We ran vdW-DF-C09 on CdZnS2 (P3m1) (+3% biaxial strain in the (10-10) plane) and found that its electron band mass is 0.13 m₀. We ran GGA-PBEsol on Na2Si2Se5 (Cmcm) (-1.5% biaxial strain in the (100) plane) (remark: doubtful) and found that its electron band mass is 0.70 m₀. We ran optB88-vdW on ZnGeN2 (zinc germanium dinitride) (R-3m) and found that its electron band mass is 0.51 m₀. When InGa2Al2N5 (R3m) (-1.6% biaxial strain in the (11-20) plane) is calculated with r²SCAN, the electron band mass is 0.22 m₀. We ran GGA-PBE on Sc2GaAlN4 (Pmm2) and found that its electron band mass is 0.82 m₀. We ran RPBE on 3C-carborundum (F-43m) and found that its electron band mass is 0.30 m₀. Experimentally, SiC (F-43m) has an electron mass of 0.31 m_e (zincblende). We ran GGA-PBE on YSc2In2N5 (Imm2) and found that its electron band mass is 0.28 m₀. We ran DFT-LDA on Mo4SeTe7 (P3m1) (+0.5% uniaxial strain along [1-100]) and found that its electron band mass is 0.79 m₀. When ScGe2SbTe5 (P3m1) is calculated with GLLB-SC, the electron band mass is 0.54 m₀. When an atomically thin sheet of PdTe2 (palladium ditelluride) (+1% biaxial strain in its plane) is calculated with GGA-PBEsol (remark: doubtful), the electron band mass is 0.43 m₀. We ran GGA-PBEsol on In2GaAlN4 (R3m) and found that its electron band mass is 0.07 m₀. We ran DFT-LDA on BaSrZr2O6 (Amm2) (+0.75% uniaxial strain along [010]) and found that its electron band mass is 0.50 m₀. We ran DFT-LDA on GeSi5C6 (P3m1) and found that its electron band mass is 0.47 m₀. When CsKTeCl6 (F-43m) (+1.5% biaxial strain in the (111) plane) is calculated with GGA-PBE (remark: doubtful), the electron band mass is 0.70 m₀. We ran GGA-PBE on CsPbBr2I (Amm2) (-1.5% uniaxial strain along [100]) (remark: doubtful: the result may have an error that comes from the set-up or the analysis) and found that its electron band mass is 0.25 m₀. We ran DFT-LDA on Hf3ZrO8 (P-42m) (-1% uniaxial strain along [001]) and found that its electron band mass is 0.79 m₀.